Simulation summary

With HSE06, we obtain for Zr6GeBi2 (P-62m) an electronic density of states near the Fermi level (within about 0.2 eV) of 0.291 states/eV per atom.

Calculations on Ca2CoCuO4 (Cmmm) with WC (remark: doubtful: it includes the strain energy of another functional's geometry) yield an E_form of -1.7 eV/atom.

With HISS, we obtain for a (100) slab of PbCs2Cl2Br2 (I4/mmm) (film thickness 8.4 Å) an electron affinity of 2.3 eV.

With r²SCAN, we obtain for Fe substituting for W in WSi2O6 (C2/c) (1 in 4) a total magnetic moment per cell of 4 Bohr magnetons and a largest on-site spin moment of 3.874 Bohr magnetons.

Calculations on a (100) slab of CuNiYSi2 (I-4m2) (film thickness 11.8 Å) with r²SCAN-L yield a vacuum work function of 4.2 eV.

Calculations on a neutral antimony vacancy defect (site 3 of 3) in Ga5InP3Sb3 (P1) (24-atom supercell) with HSE06 yield a calculated E_LUMO − E_HOMO of 0.000 eV.

Calculations on Y substituting for Am in AmSb (R-3m) (1 in 14) with PBEsol yield a unit-cell parameter a of 4.371 Å, a c lattice constant of 10.87 Å, an average bond length at the dopant site (6 nearest neighbors) of 3.091 Å and a relative change in mean atomic volume of -0.393 %.

With HSE06, we obtain for an arsenic substitutional on sulfur in Pt4SSe6Te (P1) (1 in every 4 substituted) (remark: doubtful: it includes the strain energy of another functional's geometry) an energy of substitution of 0.2 eV.